DFT results

PBE0-D3(BJ) run on gaseous YCp2(SMe) finished: min. d(Y-C) (central atom–ligand) = 2.615 Å, d_max(Y-C), center to ligand = 2.622 Å, R(Y-S), central atom-ligand = 2.574 Å, IAO atomic charge at the Y centre = 1.17 e, Bader charge of the central Y atom = 1.94 e
PBE0-D3(BJ) run on gaseous Y(iBu)3 finished: min. d(Y-C) (central atom–ligand) = 2.342 Å, d_max(Y-C), center to ligand = 2.353 Å, IAO atomic charge at the Y centre = 1.16 e, Bader charge of the central Y atom = 1.95 e
PBE0-D3(BJ) run on gaseous YCp3(NMe3) finished: min. d(Y-C) (central atom–ligand) = 2.691 Å, d_max(Y-C), center to ligand = 2.747 Å, R(Y-N), central atom-ligand = 2.731 Å, IAO atomic charge at the Y centre = 1.20 e, Bader charge of the central Y atom = 1.97 e